## gaseous MnBr(CO)3⁺, sextet, cation of: bromotricarbonylmanganese
ωB97X-D3(BJ) results
zero point energy (ZPE): 0.597 eV
min. harmonic vib. freq.: 26 1/cm
ω_max (harmonic): 2343 1/cm

## gaseous TiCpF3, name: (cyclopentadienyl)trifluorotitanium
ωB97X-D3(BJ) results
zero point energy (ZPE): 2.529 eV

## gaseous InCl3(CO)⁺, doublet, cation of: carbonyltrichloroindium
ωB97X-D3(BJ) results
zero point energy (ZPE): 0.284 eV
min. harmonic vib. freq.: 46 1/cm
ω_max (harmonic): 2364 1/cm

## gaseous SiH4⁺, doublet, rearranged, cation of: silane
ωB97X-D3(BJ) results
zero point energy (ZPE): 0.789 eV
min. harmonic vib. freq.: 277 1/cm
ω_max (harmonic): 3786 1/cm

## gaseous GeMeEt⁺, doublet, cation of: ethyl(methyl)germanium
ωB97X-D3(BJ) results
zero point energy (ZPE): 2.743 eV

## gaseous CH2F⁺, singlet, cation of: fluoromethyl radical
ωB97X-D3(BJ) results
zero point energy (ZPE): 0.737 eV

## gaseous Zn(OiPr)2⁺, doublet, cation of: diisopropoxozinc
ωB97X-D3(BJ) results
zero point energy (ZPE): 5.291 eV

## gaseous HfF(OH)2, name: fluorodihydroxohafnium
ωB97X-D3(BJ) results
zero point energy (ZPE): 0.717 eV
min. harmonic vib. freq.: 46 1/cm
ω_max (harmonic): 4030 1/cm

## gaseous dmap, name: 1-dimethylamino-2-propoxyl radical
ωB97X-D3(BJ) results
zero point energy (ZPE): 4.612 eV

## gaseous W(NH2)2⁻, quartet, anion of: diamidotungsten
ωB97X-D3(BJ) results
zero point energy (ZPE): 1.310 eV
min. harmonic vib. freq.: 31 1/cm
ω_max (harmonic): 3593 1/cm

## gaseous Fe(CO)3(NH3)⁺, quartet, cation of: amminetricarbonyliron
ωB97X-D3(BJ) results
remark: a ground state's spin is unsure
zero point energy (ZPE): 1.674 eV

## gaseous YCl2(NHMe)⁺, doublet, cation of: dichloro(methylamido)yttrium
ωB97X-D3(BJ) results
zero point energy (ZPE): 1.476 eV

## gaseous RuI2(CO), name: carbonyldiiodoruthenium
ωB97X-D3(BJ) results
zero point energy (ZPE): 0.264 eV
min. harmonic vib. freq.: 24 1/cm
ω_max (harmonic): 2158 1/cm

## gaseous Al(NEtMe)2⁺, singlet, cation of: bis(ethylmethylamido)aluminium
ωB97X-D3(BJ) results
zero point energy (ZPE): 6.065 eV

## gaseous Sc(NH2)⁻, doublet, anion of: amidoscandium
ωB97X-D3(BJ) results
zero point energy (ZPE): 0.610 eV

## gaseous Mg(NH2)(OtBu)⁻, doublet, anion of: amido(tert-butoxo)magnesium
ωB97X-D3(BJ) results
zero point energy (ZPE): 4.038 eV

## gaseous MoEt⁺, quintet, rearranged, cation of: ethylmolybdenum
ωB97X-D3(BJ) results
zero point energy (ZPE): 1.724 eV
min. harmonic vib. freq.: 249 1/cm
ω_max (harmonic): 3205 1/cm

## gaseous SiMe3(NC4H8), name: trimethyl(pyrrolidino)silane
ωB97X-D3(BJ) results
zero point energy (ZPE): 6.312 eV

## gaseous Te(NHMe)2⁻, doublet, anion of: bis(methylamido)tellurium
ωB97X-D3(BJ) results
zero point energy (ZPE): 2.862 eV

## gaseous MgBr(OH)⁻, doublet, anion of: bromo(hydroxo)magnesium
ωB97X-D3(BJ) results
zero point energy (ZPE): 0.354 eV

## gaseous CoF2(NH2), name: amidodifluorocobalt
ωB97X-D3(BJ) results
zero point energy (ZPE): 0.782 eV
min. harmonic vib. freq.: 124 1/cm
ω_max (harmonic): 3657 1/cm

## gaseous GaCl3(PH3)⁺, doublet, in loosely held pieces, cation of: trichloro(phosphine)gallium
ωB97X-D3(BJ) results
remark: DFT may falsely share the charge between the ion's pieces
zero point energy (ZPE): 0.837 eV
min. harmonic vib. freq.: 35 1/cm
ω_max (harmonic): 2588 1/cm

## gaseous BBr2(SH)⁻, doublet, anion of: dibromo(sulfanyl)borane
ωB97X-D3(BJ) results
zero point energy (ZPE): 0.362 eV
min. harmonic vib. freq.: 112 1/cm
ω_max (harmonic): 2588 1/cm

## gaseous TeMe⁺, triplet, cation of: methyltellurium
ωB97X-D3(BJ) results
zero point energy (ZPE): 0.975 eV
min. harmonic vib. freq.: 561 1/cm
ω_max (harmonic): 3175 1/cm